Computed values

PBE predicts that BaPbZr₂O₆ [Pmm2, no. 25] has an average volume per atom of 15 Å^3/atom.
RPBE gives Ba₃C [P6₃/mcm, no. 193] (ε_biax = +0.5% in the (0001) plane) an electronic density of states near the Fermi level (within about 0.2 eV) of 0.716 states/eV per atom, an E(ε) − E(0) of 0.287 meV per atom and a mean in-plane stress σ∥ (positive = tensile) of 0.177 GPa.